compound	theory	remark	result
NaxAg1−xTaO3 (x = 0.5)/PbTiO3 heterojunction, (001) orientation, at the in-plane lattice constant of KTaO3	a dielectric-dependent hybrid + SOC	this method failed a lab check: barrier for electrons	electron barrier from the first layer into the second -0.410 eV
InAs1−xPx (x = 0.6875)/In0.375Al0.625As0.8125P0.1875 heterojunction, (001) orientation, at the in-plane lattice constant of InP	HSE06 + SOC	-	electron barrier from the first layer into the second 0.614 eV; hole barrier from the first layer into the second 0.0895 eV; calculated first layer's gap 1.02 eV; calculated second layer's gap 1.72 eV
β-(InxGa1−x)2O3 (x = 0.125)/β-AlGaO3 heterojunction, (010) orientation, at the in-plane lattice constant of β-Al0.25Ga1.75O3	a dielectric-dependent hybrid + SOC	-	electron barrier from the first layer into the second 1.35 eV; calculated first layer's gap 4.88 eV; calculated second layer's gap 6.19 eV
In0.6875Ga0.3125As/In0.1875Al0.8125As0.5625Sb0.4375 on InP(001)	HSE06 + SOC	-	electron barrier from the first layer into the second 1.07 eV; hole barrier from the first layer into the second 0.00363 eV; calculated first layer's gap 0.477 eV; calculated second layer's gap 1.55 eV